When trigonal C$_2$Si(11$\bar{2}$0) (space group P3m1) (4.4 Å thin film) is calculated with SCAN (remark: doubtful: it includes the strain energy of another functional's geometry), the γ$_{surf}$ is 2.2 J m⁻². We ran GGA-PBE on monoclinic YSc$_2$In$_3$AlGaN$_8$ (space group Cm) and found that its mean atomic volume is 12 Å³/atom.